In2BiCsCl6 in R3, no. 146 by r2SCAN+rVV10 -> calculated energy band gap 2.99 eV
BaFe3Ge2 in P63/mmc by r²SCAN -> Ba-site Vzz -10.7 ×10²¹ V/m², Ba-site field-gradient asymmetry parameter 0.00, magnitude of the Ba quadrupole coupling constant 60.9 MHz, maximum barium nuclear quadrupole resonance (NQR) frequency 30.5 MHz, Ge-site Vzz -0.38 ×10²¹ V/m², Ge-site field-gradient asymmetry parameter 0.00
sodium tetrabromogallate (NaGaBr4) in Pnma, no. 62 by r2SCAN+rVV10 -> Na-site Vzz -0.41 ×10²¹ V/m², Na-site field-gradient asymmetry parameter 0.76, magnitude of the Na quadrupole coupling constant 1.04 MHz, maximum sodium nuclear quadrupole resonance (NQR) frequency 0.567 MHz, Ga-site Vzz -1.83 ×10²¹ V/m², Ga-site field-gradient asymmetry parameter 0.91
Pt6Mg8Sb in R-3, no. 148 by r²SCAN -> Bader partial charge averaged over Mg sites 1.58 e, Bader partial charge averaged over Pt sites -2.17 e, Bader partial charge averaged over Sb sites 0.40 e